First-principles data

PBEsol + Landauer transport run on N solute at the Cu Σ5(210)[001] STGB (fcc), interstitial, 1.17 solute atoms per nm² (remark: the same calculation in r2SCAN missed its lab check on pure metals' clean boundaries) finished: specific resistance added to the clean boundary's = 0.185 fΩ m², specific resistance = 0.325 fΩ m², mean electron reflection probability = 27.3 %, Landauer conductance per area = 0.8425 ×10¹⁵ S/m²
r2SCAN + Landauer transport run on Ti at the Σ3 (112)[1-10] coherent twin boundary in bcc Mo, substituting for Mo, 2.74 solute atoms per nm² (remark: this method missed its lab check on pure metals' clean boundaries; the solute hardly binds there; the solute's site lies off the boundary plane; may not be converged) finished: specific resistance added to the clean boundary's = 0.103 fΩ m², specific resistance = 0.764 fΩ m², mean electron reflection probability = 47.8 %, Landauer conductance per area = 0.6259 ×10¹⁵ S/m²
PBEsol + Landauer transport run on Ru_Al at the asymmetric Σ75 (3 -4 0)/(2 -11 10) GB (θ = 52.2°) in CsCl-structured RuAl, lowest arrangement found, 1.5 antisite atoms per nm² (remark: the same calculation in r2SCAN missed its lab check on pure metals' clean boundaries; includes any change in the boundary's own structure; without spin, though a magnetic state lies lower) finished: specific resistance added to the clean boundary's = 0.021 fΩ m²
LAK + Landauer transport run on Cu in fcc Ir (at the Σ3 (111)[1-10] coherent twin STGB), substituting for Ir, 5.21 solute atoms per nm² (remark: the same calculation in r2SCAN missed its lab check on pure metals' clean boundaries; may not be converged) finished: specific resistance added to the clean boundary's = 0.417 fΩ m², specific resistance = 0.517 fΩ m², mean electron reflection probability = 49.0 %, Landauer conductance per area = 0.9485 ×10¹⁵ S/m²
r2SCAN + Landauer transport run on Sc substituting for Al at the Σ11 (113)[1-10] symmetric tilt grain boundary in L12 Al3Sc, 1.81 solute atoms per nm² (remark: this method missed its lab check on pure metals' clean boundaries; may not be converged) finished: specific resistance added to the clean boundary's = -0.1 fΩ m², specific resistance = 1.64 fΩ m², mean electron reflection probability = 48.4 %, Landauer conductance per area = 0.2954 ×10¹⁵ S/m²
LAK + Landauer transport run on interstitial H at the (131) twin boundary in C54 TiSi2, 2.74 solute atoms per nm², with a the shortest axis and c the longest (remark: the same calculation in r2SCAN missed its lab check on pure metals' clean boundaries; may not be converged) finished: specific resistance added to the clean boundary's = 0.060 fΩ m², specific resistance = 1.97 fΩ m², mean electron reflection probability = 55.3 %, Landauer conductance per area = 0.2805 ×10¹⁵ S/m²
r2SCAN + Landauer transport run on fcc Rh Σ9 (221)[1-10] symmetrical tilt grain boundary containing S, interstitial, 2.31 solute atoms per nm² (remark: this method missed its lab check on pure metals' clean boundaries; may not be converged) finished: specific resistance added to the clean boundary's = 0.086 fΩ m², specific resistance = 0.490 fΩ m², mean electron reflection probability = 52.5 %, Landauer conductance per area = 1.071 ×10¹⁵ S/m²
PBEsol + Landauer transport run on Sn substituting for Al at the Σ5 (310)[001] symmetric tilt grain boundary in CsCl-type NiAl, 3.86 solute atoms per nm² (remark: the same calculation in r2SCAN missed its lab check on pure metals' clean boundaries; may not be converged) finished: specific resistance added to the clean boundary's = 0.117 fΩ m², specific resistance = 0.673 fΩ m², mean electron reflection probability = 40.4 %, Landauer conductance per area = 0.6000 ×10¹⁵ S/m²
LAK + Landauer transport run on Ag substituting for Co at the Σ11 (113)[1-10] symmetric tilt grain boundary in fluorite CoSi2, 1.07 solute atoms per nm² (remark: the same calculation in r2SCAN missed its lab check on pure metals' clean boundaries; may not be converged) finished: specific resistance added to the clean boundary's = 0.34 fΩ m², specific resistance = 2.40 fΩ m², mean electron reflection probability = 65.6 %, Landauer conductance per area = 0.2733 ×10¹⁵ S/m²
r2SCAN + Landauer transport run on H at the (10-12)[1-210] symmetric tilt grain boundary in hcp Ru, interstitial, 2.92 solute atoms per nm² (remark: this method missed its lab check on pure metals' clean boundaries; may not be converged) finished: specific resistance added to the clean boundary's = -0.001 fΩ m², specific resistance = 0.542 fΩ m², mean electron reflection probability = 48.5 %, Landauer conductance per area = 0.8946 ×10¹⁵ S/m²
r2SCAN + Landauer transport run on Si in fcc Al (at the Σ3 (112)[1-10] STGB), substituting for Al, 1.28 solute atoms per nm² (remark: this method missed its lab check on pure metals' clean boundaries; the solute changed the boundary's structure; may not be converged) finished: specific resistance added to the clean boundary's = -0.023 fΩ m², specific resistance = 0.315 fΩ m², mean electron reflection probability = 30.9 %, Landauer conductance per area = 0.9793 ×10¹⁵ S/m²
LAK + Landauer transport run on Rh_Al at the asymmetric Σ75 (3 -4 0)/(2 -11 10) GB (θ = 52.2°) in CsCl-structured RhAl, lowest arrangement found, 1.5 antisite atoms per nm² (remark: the same calculation in r2SCAN missed its lab check on pure metals' clean boundaries; includes any change in the boundary's own structure) finished: specific resistance added to the clean boundary's = -1.11 fΩ m²
LAK + Landauer transport run on Co substituting for Cu at the (211) twin boundary in θ-CuAl2, 1.36 solute atoms per nm² (remark: the same calculation in r2SCAN missed its lab check on pure metals' clean boundaries; may include another fault beside the boundary; may not be converged) finished: specific resistance added to the clean boundary's = 0.039 fΩ m², specific resistance = 0.987 fΩ m², mean electron reflection probability = 47.9 %, Landauer conductance per area = 0.4856 ×10¹⁵ S/m²